DFT results

According to PBEsol, tetragonal SrCaPBr in P4/mmm has a unit-cell parameter a of 4.276 Å, a lattice parameter c of 5.962 Å, a theoretical density of 3.634 g/cc, an average distance from each atom to its closest neighbor of 2.981 Å and a mean nearest-neighbour (NN) distance of phosphorus for a coordination number of 6 of 3.010 Å.
At the PBEsol level, Sn substituting for In (next to 2 P and 2 Sb) in In3GaP3Sb in Pmm2 (16.7% Sn) shows a unit-cell parameter a of 4.151 Å, a b-axis lattice constant of 8.624 Å, a lattice parameter c of 5.834 Å, an avg. dopant–NN distance (4 neighbors) of 2.723 Å and a ΔV/V (per-atom volumes) of 0.639 %.
According to PBEsol, P substituting for Si in SnSi3C4 in P-43m (1 in 12) has a unit-cell parameter a of 4.514 Å, an avg. dopant–NN distance (4 neighbors) of 1.840 Å and a ΔV/V (per-atom volumes) of -0.600 %.
At the PBE level, monoclinic TaNbC in C2/m (at a (11-20) biaxial strain of +1.5%) shows a unit-cell parameter a of 5.505 Å, a b-axis lattice constant of 3.103 Å and a lattice parameter c of 10.09 Å.
According to PBE, orthorhombic ordered Sn<sub>0.75</sub>Ge<sub>0.25</sub>O<sub>2</sub> in Immm has a unit-cell parameter a of 6.320 Å, a b-axis lattice constant of 6.714 Å and a lattice parameter c of 6.732 Å.
According to PBEsol, tetragonal AlScGaN<sub>3</sub> in I4mm has a unit-cell parameter a of 3.043 Å, a lattice parameter c of 12.61 Å, a theoretical density of 5.223 g/cc, an average distance from each atom to its closest neighbor of 2.030 Å and a shortest interatomic distance of 1.986 Å.
At the PBE level, Pb substituting for Ga (site 3 of 5) in Ga5AlN6 in Cm (1 in 15) shows a unit-cell parameter a of 11.94 Å, a b-axis lattice constant of 3.237 Å, a lattice parameter c of 7.706 Å, an avg. dopant–NN distance (4 neighbors) of 2.250 Å and a ΔV/V (per-atom volumes) of 3.456 %.
At the PBEsol level, a (001) slab of palladium monosilicide (PdSi) (~12 Å thick) shows a unit-cell parameter a of 3.451 Å, a b-axis lattice constant of 5.544 Å, an average distance from each atom to its closest neighbor of 2.418 Å and a thickness excluding van der Waals radii of 10.97 Å.
At the r2SCAN level, Mn substituting for Cr in CrCo2Si in Fm-3m (1 in 8) shows a unit-cell parameter a of 5.589 Å, an avg. dopant–NN distance (8 neighbors) of 2.423 Å and a ΔV/V (per-atom volumes) of -0.004 %.
At the r²SCAN+D3(BJ) level, a P-on-S substitution (next to 3 Hf) in hexagonal WHfS<sub>4</sub> in P-6m2 (6.25% P doping) shows a unit-cell parameter a of 3.336 Å, a lattice parameter c of 12.23 Å, an avg. dopant–NN distance (3 neighbors) of 2.535 Å and a ΔV/V (per-atom volumes) of -0.771 %.
According to PBE, a Hf-on-Ce substitution in trigonal CeCuZnP<sub>2</sub> in P3m1 (25% Hf doping) has a unit-cell parameter a of 3.975 Å, a lattice parameter c of 6.588 Å, an avg. dopant–NN distance (12 neighbors) of 3.053 Å and a ΔV/V (per-atom volumes) of -3.428 %.
According to PBEsol, Sn substituting for In in InAl2P2As in Imm2 (1 in 5) has a unit-cell parameter a of 3.985 Å, a b-axis lattice constant of 12.12 Å, a lattice parameter c of 5.660 Å, an avg. dopant–NN distance (4 neighbors) of 2.609 Å and a ΔV/V (per-atom volumes) of 0.182 %.
According to r2SCAN, SnGe3 in Pmn21 has a unit-cell parameter a of 4.165 Å, a b-axis lattice constant of 13.68 Å and a lattice parameter c of 7.219 Å.
At the PBEsol level, orthorhombic Pd<sub>4</sub>Ni<sub>2</sub>Si<sub>3</sub> in Amm2 shows a unit-cell parameter a of 3.458 Å, a b-axis lattice constant of 10.61 Å, a lattice parameter c of 6.305 Å, a theoretical density of 9.005 g/cc, an average distance from each atom to its closest neighbor of 2.362 Å and a shortest interatomic distance of 2.306 Å.
At the PBEsol level, orthorhombic CoNi<sub>3</sub>Si<sub>8</sub> in Pmmm shows a unit-cell parameter a of 3.787 Å, a b-axis lattice constant of 5.354 Å and a lattice parameter c of 7.570 Å.
At the PBEsol level, a N-on-O substitution (next to 1 Hf and 1 Zr) in tetragonal ordered BaHf<sub>0.5</sub>Zr<sub>0.5</sub>O<sub>3</sub> in P4/mmm (8.33% N doping) shows a unit-cell parameter a of 4.169 Å, a lattice parameter c of 8.443 Å, an avg. dopant–NN distance (2 neighbors) of 2.149 Å and a ΔV/V (per-atom volumes) of 0.996 %.